First-principles data

| compound | symmetry | case | functional | remark | result |
|---|---|---|---|---|---|
| La3Cu4Zn7 | C2/m | neutral La vacancy (site 1 of 2), 28-atom cell, from the pure elements | SG4 | doubtful: it includes the strain energy of another functional's geometry | ΔE_f 3.20 eV |
| PtTa5 | C2/m, monoclinic | (100) surface, 9.6 Å thick film | r²SCAN | - | γ_surf 3.61 J/m2 |
| LuKO2 | R-3m, rhombohedral | neutral vacancy on the Lu sublattice, 28 atoms per supercell | r²SCAN | - | average displacement of first-nearest-neighbor atoms away from the defect site 0.320 Å; maximum displacement of a host atom from its unrelaxed position 0.326 Å |
| SnTi2ZrS8 | P3m1, trigonal | neutral antisite Sn on the S sublattice (site 1 of 8), relative to the pure elements, supercell of 36 atoms | MACE-MPA-0 (machine-learned potential) | doubtful: it includes the strain energy of another functional's geometry | ΔE_f 0.99 eV |
| Fe9Nb2Zr | R-3m, rhombohedral | neutral N interstitial defect, relative to the pure elements, supercell of 36 atoms | MACE-MPA-0 (machine-learned potential) | - | ΔE_f -0.20 eV |
| UWB4 | Cmmm | - | HSE03 | doubtful | net spin moment 0.28 Bohr magnetons per atom |
| YMg5 | P4/mmm, tetragonal | (101) surface, 13.3 Å thick film | HSE06 | - | work function Φ 3.52 eV |
| WV2 | C2/m, monoclinic | - | PBEsol | - | mean density of states in a window of roughly ±0.4 eV centred on E_F 1.129 states/eV per atom; G_Hill 79.17 GPa; VRH Young's modulus 213.7 GPa; Voigt-Reuss-Hill Poisson ratio ν_VRH 0.350; longitudinal sound velocity v_l (polycrystalline) 5.490 km s⁻¹; polycrystalline transverse sound velocity 2.638 km s⁻¹ |
| ZrSc3 | - | slab model of the (0001) surface, ca. 8 Å thick, outermost scandium exchanged for yttrium | HSE06 | - | work function Φ 3.81 eV |
| Pb4SnSSe4 | I4/m | (100) surface, 9.5 Å film | LDA | - | E_vac − E_CBM 4.06 eV |
| Ta8Ge5 | R-3m, rhombohedral | - | r²SCAN | - | cell parameter a 5.597 Å; cell length c 25.82 Å |
| Ga2InBaGe | C2, monoclinic | (100) surface, 9.7 Å thick film | PBEsol | - | work function Φ 3.58 eV |
| BaSrW2O8 | I-4m2 | (100) surface, 3.9 Å film | HISS+SOC | - | ionisation energy 8.83 eV |
| Sn4AgCo2 | R-3m, rhombohedral | (10-11) surface, 3.6 Å thick film | r2SCAN+rVV10 | doubtful | mean density of states in a window of roughly ±0.2 eV centred on E_F 0.726 states/eV per atom |
| Mg2BaAs2 | I4/mmm, tetragonal | (100) surface, 4.3 Å thick film | TASK | - | E_vac − E_CBM 0.99 eV |
| CuAgLa | C2/m, monoclinic | (100) surface, 8.1 Å thick film | HSEsol | - | mean density of states in a window of roughly ±0.2 eV centred on E_F 0.637 states/eV per atom |
| Pt5Ni | P-62m | - | PBEsol+DMFT | - | calculated E_gap 0.00 eV |
| Sc3Se | I-4, tetragonal | (110) surface, 7.8 Å thick film | HSE06 | doubtful: it includes the strain energy of another functional's geometry | γ_surf 1.04 J/m2 |
| TiAg2Cu2Te4 | C2, monoclinic | - | GAM | - | E_onset (α = 10 μm⁻¹) 1.429 eV; reflectivity at 589 nm 40.01 %; refractive index n (λ = 589 nm) 3.300; k (589 nm) 1.874; refractive index n (λ = 193 nm) 1.623; k (193 nm) 1.975 |
| Bi2Sb4S2Te7 | P3m1, trigonal | neutral vacancy on the S sublattice (3-fold site), 45 atoms per supercell | LDA | - | calculated E_gap (HOMO-LUMO) 0.025 eV |
| Hg2SeTe | I-42d, tetragonal | Te-site S, 1 of 8 replaced | PBEsol | - | substitutional energy 0.06 eV |
| Ti2CN | P3m1, trigonal | Ti-site vanadium (site 6 of 6), 1 of 24 replaced | r²SCAN | - | substitutional energy 1.34 eV |
| AgP3O8 | C2/m, monoclinic | (110) surface, 4.1 Å thick film | HSE06 | - | ionisation energy 8.17 eV |
| Nb2La2CaBa3O12 | Pm, monoclinic | - | HSE06 | doubtful: the cell and its end members may not have kept one structure | excess enthalpy over a mechanical mixture of C2/m Ba2LaNbO6 and C2/m Ca2LaNbO6 19.49 meV atom⁻¹ |